Simulation summary

When a magnesium substitutional in gray tin (Sn) (1 of 32 replaced) is calculated with BEEF-vdW (remark: doubtful), the near-Fermi-level density of states (DOS, window half-width ≈ 0.4 eV) is 0.303 states/eV per atom.
When FeBi₂SnO₆ (space group P2₁/c) is calculated with DFT-PBEsol, the shear modulus (VRH average) is 51.79 GPa, the Hill Young's modulus EH is 139.5 GPa, the maximum local spin moment is 3.408 μB, the Poisson's ratio (Voigt–Reuss–Hill average) is 0.347, the polycrystalline P-wave velocity is 4.971 km s⁻¹ and the vt (polycrystal) is 2.408 km s⁻¹.
We ran PET-OMat-S (machine-learned potential) on ScZrRuCo (space group F-43m) and found that its bulk modulus B0 is 144 GPa.
When the (100) surface of TaNb7 (space group I4/mmm) (9.2 Å film) is calculated with DFT (r2SCAN), the calculated band-gap energy is 0.00 eV.
We ran DFT (r2SCAN) on a neutral zinc-site vacancy in CrCo₂Zn₂ (space group I4/mmm) (pure-element reservoirs, 25-atom supercell) and found that its formation energy is 1.28 eV.
We ran DFT (r2SCAN) on a hafnium-on-scandium substitution in ScCuIn (space group P6₃/mmc) (1 of 12 replaced) and found that its near-Fermi-level density of states (DOS, window half-width ≈ 0.4 eV) is 0.627 states/eV per atom.
We ran DFT-PBEsol on Ca substituting for W in triclinic CuWO4 (space group P-1) (1 in 4) (remark: not the ground state) and found that its energy of substitution is 4.23 eV.
We ran DFT-PBEsol on a silver-on-cadmium substitution (site 2 of 2) in CdZn₂S₃ (space group Cm) (1 of 6 replaced) and found that its energy of substitution is 1.82 eV.
When an indium-on-gold substitution (site 2 of 3) in Ba₂Au₄Ga₃Sn (space group C222) (1 of 12 replaced) is calculated with DFT-PBEsol, the near-Fermi-level density of states (DOS, window half-width ≈ 0.4 eV) is 0.487 states/eV per atom.
When W₃Mo₃RuIr (space group R3) is calculated with r2SCAN+SOC, the near-Fermi-level density of states (DOS, window half-width ≈ 0.4 eV) is 0.953 states/eV per atom.
When Sc₂Ni₃SnGe (space group Pm) is calculated with MACE-MPA-0 (machine-learned potential), the formation energy is -0.62 eV/atom.
When the (311) surface plane of L12 Pt₃In (7.2 Å slab) is calculated with DFT-PBEsol, the near-Fermi-level density of states (DOS, window half-width ≈ 0.2 eV) is 0.837 states/eV per atom.